Calculations on NaAuBaTeSe [P2] (-1.6% [010] uniaxial strain) with r2SCAN meta-GGA (remark: without LO-TO splitting) yield a top optical phonon of 223 cm⁻¹.
With SevenNet-l3i5 (machine-learned potential), we obtain for Co$_3$Si [Pm-3m] ((111) biaxial strain, ε = +1.5%) (remark: without LO-TO splitting) a top optical phonon of 290 cm⁻¹.
With DFT (PBEsol), we obtain for Sc$_3$Pb$_2$ [R-3m] (remark: without LO-TO splitting) a top optical phonon of 262 cm⁻¹.
With HSE06 hybrid DFT, we obtain for Heusler TiCu$_2$Al ((001) biaxial strain, ε = +0.8%) (remark: without LO-TO splitting) a top optical phonon of 298 cm⁻¹.
Calculations on Fe6AlGaSi4 [I4/mmm] (+3% [001] uniaxial strain, lateral dimensions fixed) with PET-MAD-S 1.6 (machine-learned potential) (remark: without LO-TO splitting) yield a top optical phonon of 412 cm⁻¹.
With PET-OMAD-S (machine-learned potential), we obtain for Ba2Lu2AgAuSe2Te4 [Amm2] (remark: without LO-TO splitting) a top optical phonon of 169 cm⁻¹.
With PET-OMat-S (machine-learned potential), we obtain for MgGa$_2$S$_4$ [P-42m] (remark: without LO-TO splitting) a top optical phonon of 340 cm⁻¹.
Calculations on TaMoRu3Ir3 [P-6m2] with DFT (PBEsol) (remark: without LO-TO splitting) yield a top optical phonon of 240 cm⁻¹.
With DFT (PBEsol), we obtain for NaInSnF$_6$ [P312] (+1% equibiaxial strain in (0001), other strain components zero) (remark: without LO-TO splitting) a top optical phonon of 517 cm⁻¹.
Calculations on CsLiNiF$_6$ [P312] with r2SCAN meta-GGA (remark: without LO-TO splitting) yield a top optical phonon of 661 cm⁻¹.
Calculations on CoPS [Pmn21] (-1% uniaxial strain along [100]) with PET-OMat-S (machine-learned potential) (remark: without LO-TO splitting) yield a top optical phonon of 449 cm⁻¹.
With MACE-MPA-0 (machine-learned potential), we obtain for AlIn$_3$Sn$_2$S$_2$ [C2] (remark: without LO-TO splitting) a top optical phonon of 288 cm⁻¹.